Computed values

- ZrWC2 in R-3m: SCAN (remark: doubtful: it includes the strain energy of another functional's geometry) formation energy -0.45 eV per atom
- AlSiGeNbO8 in I-4m2: r2SCAN meta-GGA formation energy -2.57 eV per atom
- monoclinic BeCd2HgTe4 in Pm: PET-OMAD-S (machine-learned potential) formation energy -0.28 eV per atom
- hexagonal LaPd2Ga3 in P6/mmm: GGA-PBEsol formation energy -0.79 eV per atom
- tetragonal NaCuO in P4/mmm: MACE-MPA-0 (machine-learned potential) formation energy -0.96 eV per atom
- Ga2NP in R3m: PET-OMat-S (machine-learned potential) formation energy -0.21 eV per atom
- rhombohedral ScBiO3 in R32: GGA-PBEsol formation energy -2.34 eV per atom
- monoclinic Ga6Se5S in Cm: MACE-MPA-0+D3(BJ) (machine-learned potential) formation energy -0.62 eV per atom
- tetragonal KCuCl2 in P4/mmm: PET-OMat-S (machine-learned potential) formation energy -1.01 eV per atom
- monoclinic TaW3S2Se6 in Pm: rev-vdW-DF2 (remark: doubtful: it includes the strain energy of another functional's geometry) formation energy -0.69 eV per atom
- tetragonal TiSi4C5 in I-4m2: r2SCAN meta-GGA formation energy -0.28 eV per atom
- orthorhombic VMnB4 in Pmmm: MACE-MPA-0 (machine-learned potential) formation energy -0.53 eV per atom